DFT results

[HISS] C32H30O8S2 (P-1, No. 2), at 2 GPa (remark: doubtful: the k-points may have missed a band edge, or a crossing of bands): electron effective mass = 3.65 mₑ